La2Mg3Pd2 in C2/m, monoclinic was studied in r²SCAN, where its spectral extent of optical hyperbolicity equals 0.00 eV and its absorptive part ε_2 of the interband dielectric function averaged from 800 to 2500 nm equals 37.
HfCuAu2 in Pmmn was studied in r²SCAN, where its spectral extent of optical hyperbolicity equals 0.00 eV and its absorptive part ε_2 of the interband dielectric function averaged from 800 to 2500 nm equals 30.
Ba2Ni2Si in R-3m was studied in r2SCAN+rVV10, where its spectral extent of optical hyperbolicity equals 0.00 eV and its absorptive part ε_2 of the interband dielectric function averaged from 800 to 2500 nm equals 19.
In3Sb in P63/mmc, hexagonal was studied in r2SCAN+rVV10, where its spectral extent of optical hyperbolicity equals 0.00 eV and its absorptive part ε_2 of the interband dielectric function averaged from 800 to 2500 nm equals 109.
Mg2Ag3Al in Cmmm, orthorhombic was studied in r²SCAN, where its spectral extent of optical hyperbolicity equals 0.00 eV and its absorptive part ε_2 of the interband dielectric function averaged from 800 to 2500 nm equals 17.
Within r²SCAN, V12P7 in P-6 is found to have a spectral extent of optical hyperbolicity of 0.00 eV and an absorptive part ε_2 of the interband dielectric function averaged from 800 to 2500 nm of 58.
Within r²SCAN, In15GaSn4 in P4/mmm, tetragonal is found to have a spectral extent of optical hyperbolicity of 0.00 eV and an absorptive part ε_2 of the interband dielectric function averaged from 800 to 2500 nm of 53.
Within r²SCAN, BaYPd2Ga2 in P-3m1, trigonal is found to have a spectral extent of optical hyperbolicity of 0.13 eV and an absorptive part ε_2 of the interband dielectric function averaged from 800 to 2500 nm of 29.
Within r²SCAN, Mg8Ag6Zn in R-3 is found to have a spectral extent of optical hyperbolicity of 0.00 eV and an absorptive part ε_2 of the interband dielectric function averaged from 800 to 2500 nm of 24.
Within r2SCAN+rVV10, La4AsSe3 in I4/mmm is found to have a spectral extent of optical hyperbolicity of 0.00 eV and an absorptive part ε_2 of the interband dielectric function averaged from 800 to 2500 nm of 1.4.
Mg5AgAl in C2/c, monoclinic was studied in r²SCAN, where its spectral extent of optical hyperbolicity equals 0.00 eV and its absorptive part ε_2 of the interband dielectric function averaged from 800 to 2500 nm equals 82.
SrPdSi in P21/c, monoclinic was studied in r²SCAN, where its spectral extent of optical hyperbolicity equals 0.00 eV and its absorptive part ε_2 of the interband dielectric function averaged from 800 to 2500 nm equals 28.